Computed values

4H-silicon carbide, sulfur-sulfur pair (SC–SC), 4H polytype, charge +1, spin 1/2, on the hexagonal site of C and the quasi-cubic site of C, about Cs symmetry, nucleus: Si with 3 C at 1.84 to 1.86 Å and 1 S at 2.29 Å, with the most spin by r²SCAN on HSE06 geometries (remark: the isotropic part lacks core polarization) -> isotropic ²⁹Si hyperfine coupling a -91.4 MHz, axial ²⁹Si hyperfine coupling b (A∥ = a + 2b) -31.3 MHz
zircon-type ZrSiO₄, hydrogen-lanthanum pair (Hᵢ–La_Zr), charge -1, spin 1/2, about C1 symmetry, nucleus: Si with 4 O at 1.59 to 1.68 Å, 3.94 Å from the atom with the most spin by DD-PBE0 on HSE06 geometries (remark: this charge is never the stable one; the isotropic part lacks core polarization) -> isotropic ²⁹Si hyperfine coupling a -5.98 MHz, axial ²⁹Si hyperfine coupling b (A∥ = a + 2b) -0.48 MHz
zinc-blende Si₀.₅Ge₀.₅, gold atom occupying a silicon lattice site (AuSi), an ordered alloy, charge 0, spin 1/2, about Cs symmetry, nucleus: Si with 4 Ge at 2.40 to 2.42 Å, 4.5 Å from the atom with the most spin, mean of 2 alike by PBEsol on HSE06 geometries (remark: not the lowest state that a search found; the ground state is unsure; sensitive to the k-mesh; the isotropic part lacks core polarization) -> isotropic ²⁹Si hyperfine coupling a -8.44 MHz, axial ²⁹Si hyperfine coupling b (A∥ = a + 2b) -1.96 MHz
hafnon (hafnium silicate), iron atom occupying a hafnium lattice site (FeHf), charge -1, spin 5/2, about D2d symmetry, nucleus: Si with 4 O at 1.61 to 1.64 Å, 2.99 Å from the atom with the most spin, mean of 2 alike by HSE06 (remark: the isotropic part lacks core polarization) -> isotropic ²⁹Si hyperfine coupling a 1.20 MHz, axial ²⁹Si hyperfine coupling b (A∥ = a + 2b) -0.52 MHz
diamond cubic silicon (Fd3̄m), indium-carbon pair (InSi–CSi), charge 0, spin 1/2, about Cs symmetry, nucleus: Si with 4 Si at 2.34 to 2.36 Å, 2.34 Å from the atom with the most spin, mean of 2 alike by HSE06 (remark: the cell is far too small for this state; the isotropic part lacks core polarization) -> isotropic ²⁹Si hyperfine coupling a -1.49 MHz, axial ²⁹Si hyperfine coupling b (A∥ = a + 2b) -4.37 MHz
alpha-quartz SiO2 (P3221), Hf on Si's site next to S on O's site, charge -1, spin 1/2, about C1 symmetry, nucleus: Si with 4 O at 1.60 to 1.62 Å, 4.89 Å from the atom with the most spin by HSE06 (remark: this charge is never the stable one; the isotropic part lacks core polarization) -> isotropic ²⁹Si hyperfine coupling a -39.4 MHz, axial ²⁹Si hyperfine coupling b (A∥ = a + 2b) -1.75 MHz
sinoite (disilicon dinitride oxide), cobalt atom occupying a silicon lattice site (CoSi), charge -1, spin 2, about C1 symmetry, nucleus: Si with 1 O at 1.59 Å and 3 N at 1.73 to 1.74 Å, 3.16 Å from the atom with the most spin by r²SCAN on HSE06 geometries (remark: the isotropic part lacks core polarization) -> isotropic ²⁹Si hyperfine coupling a -6.21 MHz, axial ²⁹Si hyperfine coupling b (A∥ = a + 2b) -0.91 MHz
beta-silicon nitride (P6₃/m), titanium-carbon pair (TiSi–CSi), charge -3, spin 1/2, about C1 symmetry, nucleus: Si with 4 N at 1.70 to 1.76 Å, 2.95 Å from the atom with the most spin by DD-PBE0 on HSE06 geometries (remark: the isotropic part lacks core polarization) -> isotropic ²⁹Si hyperfine coupling a -5.34 MHz, axial ²⁹Si hyperfine coupling b (A∥ = a + 2b) -0.88 MHz
wurtzite aluminum nitride, zinc-silicon pair (ZnAl–SiAl), charge +1, spin 1/2, about C1 symmetry, nucleus: Si with 4 N at 1.74 to 1.79 Å, part of the defect, 3.76 Å from the atom with the most spin by PBEsol on HSE06 geometries (remark: the isotropic part lacks core polarization) -> isotropic ²⁹Si hyperfine coupling a 1.06 MHz, axial ²⁹Si hyperfine coupling b (A∥ = a + 2b) -0.17 MHz
β-gallium oxide (C2/m), silicon-iron pair (SiGa–FeGa), charge +1, spin 5/2, on the Ga site with 4 O at a mean 1.84 Å and the Ga site with 6 O at a mean 2.00 Å, about Cs symmetry, nucleus: Si with 4 O at 1.65 Å, part of the defect, 3.29 Å from the atom with the most spin by r²SCAN on HSE06 geometries (remark: the isotropic part lacks core polarization) -> isotropic ²⁹Si hyperfine coupling a -0.81 MHz, axial ²⁹Si hyperfine coupling b (A∥ = a + 2b) -0.38 MHz